Computed values

r²SCAN+rVV10 gives Ag2ZnPtS4 in P3m1 a density of 6.43 g/cm³, an energy above competing phases of 114 meV/atom and a cohesive energy of 3.64 eV/atom.

r2SCAN meta-GGA gives rhombohedral Mg₆Ti₈N₇ in R3̄m a density of 3.76 g/cm³, an energy above competing phases of 45 meV/atom, a cohesive energy of 5.17 eV/atom and a states at Fermi level of 0.40 per eV per atom.

r2SCAN meta-GGA gives orthorhombic Sr₃ScInSb₄ in Pmn2₁ a density of 4.76 g/cm³, an energy above competing phases of 47 meV/atom and a cohesive energy of 3.48 eV/atom.

r2SCAN meta-GGA gives monoclinic Sm₂MgSnO₆ in P2₁/c a density of 7.25 g/cm³ and an energy above competing phases of 7 meV/atom.

r²SCAN+rVV10 predicts that YC3N5 in Pmmn has a density of 3.01 g/cm³, an energy above competing phases of 222 meV/atom and a cohesive energy of 6.10 eV/atom.

r2SCAN meta-GGA predicts that monoclinic Sc₂ZrTaN₅ in Cm has a density of 6.41 g/cm³, an energy above competing phases of 36 meV/atom and a cohesive energy of 6.86 eV/atom.

r2SCAN meta-GGA gives monoclinic SrMg₄O₅ in P2₁/m a density of 3.81 g/cm³, an energy above competing phases of 80 meV/atom and a cohesive energy of 5.18 eV/atom.

r²SCAN+rVV10 predicts that monoclinic Pd₂HfTaSe₆ in C2/m has a density of 7.61 g/cm³, an energy above competing phases of 51 meV/atom, a cohesive energy of 4.89 eV/atom and a states at Fermi level of 0.11 per eV per atom.

r2SCAN meta-GGA predicts that monoclinic Ta₂As₃ in C2/m has a density of 11.08 g/cm³, an energy above competing phases of 53 meV/atom, a cohesive energy of 5.43 eV/atom and a states at Fermi level of 0.22 per eV per atom.

r2SCAN meta-GGA predicts that tetragonal NbVFeAl₅ in I4mm has a density of 4.73 g/cm³, an energy above competing phases of 59 meV/atom, a cohesive energy of 4.55 eV/atom and a states at Fermi level of 0.34 per eV per atom.

r²SCAN+rVV10 gives orthorhombic La₂SbTe₂ in Ibam a density of 6.11 g/cm³, an energy above competing phases of 131 meV/atom, a cohesive energy of 4.83 eV/atom and a states at Fermi level of 0.13 per eV per atom.

r²SCAN+rVV10 gives Rh2OS2 in R3m a density of 6.02 g/cm³, an energy above competing phases of 247 meV/atom, a cohesive energy of 4.65 eV/atom and a states at Fermi level of 0.39 per eV per atom.

r2SCAN meta-GGA gives Y9C in P63/mmc a density of 4.35 g/cm³, an energy above competing phases of 51 meV/atom, a cohesive energy of 4.54 eV/atom and a states at Fermi level of 0.72 per eV per atom.

r2SCAN meta-GGA gives ScGa3N4 in Pmc21 a density of 5.33 g/cm³, an energy above competing phases of 109 meV/atom and a cohesive energy of 4.89 eV/atom.

r2SCAN meta-GGA gives hexagonal ScSi in P6̄2m a density of 2.99 g/cm³, an energy above competing phases of 184 meV/atom, a cohesive energy of 5.03 eV/atom and a states at Fermi level of 0.27 per eV per atom. As measured, ScSi (Cmcm) has a density of 3.363 g/cm³ (X-ray).

r2SCAN meta-GGA predicts that MnFeRu2 in Ama2 has a density of 9.89 g/cm³, an energy above competing phases of 62 meV/atom, a cohesive energy of 5.12 eV/atom and a states at Fermi level of 0.62 per eV per atom.